Formula	Space group	System	Theory	Remark	Surface energy per unit area [J/m2]
Hf2Pt2InSb(1 1 0) surface	I-42d	thickness t = 8.9 Å	mBEEF	doubtful: it includes the strain energy of another functional's geometry	1.84